At the vdW-DF3-opt2 level, WC-type CMo shows a density of electronic states g(E) within roughly 0.4 eV on either side of the Fermi level of 0.234 states/eV per atom.

At the PBEsol level, a Nb$_\text{Co}$ center in AlCoMn$_{2}$ (space group F-43m) (1 in 8) (remark: doubtful) shows a net spin magnetization integrated over the cell of 12.09 μB and a largest atomic spin magnetic moment of 2.463 μB.

According to HSE06, the (100) surface of BaNi3P2 (space group C2/m) (19.8 Å film) (remark: doubtful: it includes the strain energy of another functional's geometry) has a surface energy σ of 1.05 J m⁻².

At the r2SCAN level, the (10-10) surface of AuRhSn$_{2}$ (space group P-3m1) (10.8 Å film) shows a surface energy σ of 0.92 J m⁻².

At the PET-OMat-S (machine-learned potential) level, a La$_\text{Ca}$ center in As$_{2}$CaTa (space group R-3m) (1 in 7) shows a substitution energy E$_{sub}$ of -0.44 eV.

At the PBEsol level, a Se$_\text{Ru}$ center in Ba$_{2}$LaO$_{6}$Ru (space group R-3) (1 in 4) (remark: not the ground state) shows a net spin magnetization integrated over the cell of 8 μB and a largest atomic spin magnetic moment of 1.515 μB.

At the PBEsol level, Mn2Rh4AlSi (space group P4/mmm) shows a ΔH$_{mix}$ relative to MnRh$_{2}$Al (Fm-3m) and MnRh$_{2}$Si (Fm-3m) of -28.57 meV per atom.

According to vdW-DF-cx, the (100) surface of rutile CrO$_{2}$ (space group P4$_{2}$/mnm) (6.6 Å film) has a surface energy σ of 1.47 J m⁻².

At the WC level, LaY3Lu2N6 (space group C2) (remark: doubtful: it includes the strain energy of another functional's geometry) shows a ΔH$_{mix}$ relative to LaY$_{5}$N$_{6}$ (C2/m) and LaLu$_{5}$N$_{6}$ (C2/m) of 5.627 meV per atom.

According to HSE12s, GeSi13C2 (space group Cm) has a density of electronic states g(E) within roughly 0.4 eV on either side of the Fermi level of 0.047 states/eV per atom.

According to rMS-RPBEl, a two-dimensional crystal of Nb$_{2}$RhS$_{6}$ (space group C2/m) (1 layer) has a calculated E$_{g}$ of 0.00 eV.

According to r2SCAN, the (11-20) surface of BaGeZn (space group P6$_{3}$/mmc) (4.4 Å film) has an average distance from each atom to its closest neighbor of 2.679 angstrom, a slab thickness between the outermost nuclei of 2.488 angstrom and a smallest interatomic separation of 2.349 angstrom.

According to r2SCAN+SOC, the (010) surface of Ba$_{2}$Br$_{2}$CN$_{2}$ (space group C2/m) (9.2 Å film) has an EA of 1.30 eV.

According to rVV10, a neutral Se interstitial in TaW3Se5Te3 (space group P3m1) (48-atom cell) (remark: doubtful: the cells may differ in a second way, such as a distortion that only some of them made, so their differences needn't come from the stated change) has a density of electronic states g(E) within roughly 0.4 eV on either side of the Fermi level of 0.418 states/eV per atom.

According to PBEsol, a Se$_\text{S}$ center (site 2 of 2) in Cu$_{2}$HgS$_{3}$SnTe (space group Cm) (1 in 12) has a density of electronic states g(E) within roughly 0.4 eV on either side of the Fermi level of 0.145 states/eV per atom.

At the r2SCAN+SOC level, the (010) surface of MoN$_{2}$Zr (space group Pnma) (4.5 Å film) (remark: doubtful: it includes the strain energy of another functional's geometry) shows a surface energy σ of 2.44 J m⁻².